r²SCAN predicts that Mn2 Rh1 Te6 (P-31m) has an energy of the cheapest swap of two unlike atoms of 0.01 eV.

r²SCAN+rVV10 predicts that Al1 Hg1 Sb1 Te1 (R3m) (elements: metals) has an energy of the cheapest swap of two unlike atoms of 0.06 eV.

r²SCAN gives Ag1 Ba2 Te4 (P-4m2) an energy of the cheapest swap of two unlike atoms of 1.74 eV.

r²SCAN gives β-KBiSe2 an energy of the cheapest swap of two unlike atoms of 1.12 eV.

r²SCAN gives Fe3 Tc7 (P21) an energy of the cheapest swap of two unlike atoms of 0.09 eV.

r²SCAN+rVV10 predicts that Ag2InGaS4 (I-4) has an energy of the cheapest swap of two unlike atoms of 0.08 eV.

r²SCAN predicts that Cu3 S1 Se3 Ta1 (R3m) has an energy of the cheapest swap of two unlike atoms of 3.34 eV.

HSE predicts that Al1 Cu1 Mg2 Se4 (I-42m) has an energy of the cheapest swap of two unlike atoms of 0.29 eV.

r²SCAN gives TbPdAs (Pnma) an energy of the cheapest swap of two unlike atoms of 2.90 eV.

r²SCAN+rVV10 gives Cu2 Hg1 S2 Sn1 Te2 (C2) an energy of the cheapest swap of two unlike atoms of 0.17 eV.

r²SCAN predicts that CaThMn4Ge4 (Cmmm) has an energy of the cheapest swap of two unlike atoms of -0.24 eV.

r²SCAN predicts that zinc-blende GeSi (F-43m) has an energy of the cheapest swap of two unlike atoms of -0.03 eV.

r²SCAN predicts that Ni3 P2 Zr1 (C2/m) has an energy of the cheapest swap of two unlike atoms of 2.99 eV.

r²SCAN gives Ga6 La2 Mg1 (P-3m1) an energy of the cheapest swap of two unlike atoms of 0.61 eV.

r²SCAN gives LaRh6GaGe3 (P-6m2) (elements: metals) an energy of the cheapest swap of two unlike atoms of -0.10 eV.

r²SCAN+rVV10 predicts that chalcopyrite BeSnAs2 has an energy of the cheapest swap of two unlike atoms of 0.95 eV.

r²SCAN predicts that In8As7N (F-43m) has an energy of the cheapest swap of two unlike atoms of 2.05 eV.

r²SCAN gives LuFe2Si2 (I4/mmm) an energy of the cheapest swap of two unlike atoms of 2.41 eV.

r²SCAN predicts that Ruddlesden-Popper Sr3Fe2O6 (I4/mmm) has an energy of the cheapest swap of two unlike atoms of 4.25 eV.

r²SCAN gives BaMgSi (P4/nmm) an energy of the cheapest swap of two unlike atoms of 2.91 eV.

r²SCAN predicts that Hg1 In4 Sb4 Te1 (R3m) (elements: metals) has an energy of the cheapest swap of two unlike atoms of 0.07 eV.

HSE gives N3 Nb1 Zr1 (Pnma) an energy of the cheapest swap of two unlike atoms of 0.60 eV.

r²SCAN+rVV10 predicts that Cd1 Cs2 Pt2 (R-3m) has an energy of the cheapest swap of two unlike atoms of 0.02 eV.

r²SCAN gives Ga2 La5 Ru3 (I213) an energy of the cheapest swap of two unlike atoms of 0.98 eV.

r²SCAN predicts that In1 K1 Te2 (I4/mcm) (elements: metals) has an energy of the cheapest swap of two unlike atoms of 2.73 eV.

r²SCAN predicts that zinc-blende CdTe (F-43m) (elements: metals) has an energy of the cheapest swap of two unlike atoms of 4.89 eV.

r²SCAN predicts that Al3 Co4 Fe1 (P4/mmm) has an energy of the cheapest swap of two unlike atoms of 0.15 eV.

r²SCAN gives antiperovskite Sc3InN (Pm-3m) an energy of the cheapest swap of two unlike atoms of 5.57 eV.

r²SCAN gives Be1 Nb2 (I4/mcm) an energy of the cheapest swap of two unlike atoms of 1.85 eV.

r²SCAN predicts that Rh3 Sn1 Sr2 (R-3m) has an energy of the cheapest swap of two unlike atoms of 0.89 eV.

r²SCAN+rVV10 predicts that Na2InAlS4 (I-4) has an energy of the cheapest swap of two unlike atoms of 0.00 eV.

r²SCAN+rVV10 predicts that BaTe3 (P-421m) has an energy of the cheapest swap of two unlike atoms of 2.49 eV.